DFT results

r²SCAN predicts that orthorhombic LaBS3 in Pna21 has a rms displacement at 298 K (S, a) of 0.114 Å, a rms displacement at 298 K (S, b) of 0.103 Å and a rms displacement at 298 K (S, c) of 0.102 Å.
r²SCAN gives rhombohedral Ca3RuO6 in R-3 (at 300 K) (remark: metallic, and in good metals electrons carry most of the heat; the lattice part leaves out scattering by electrons, so may be too high) a lattice thermal conductivity of 6.4 W/(m K), an isotopically pure lattice thermal conductivity of 6.5 W/(m K), a lattice thermal conductivity in 100 nm grains of 4.1 W/(m K), a lattice thermal diffusivity of 2.7 mm²/s, an isochoric heat capacity of 2.42 MJ/(m³ K) and a heat capacity weighted anharmonic linewidth percent of frequency of 1.8.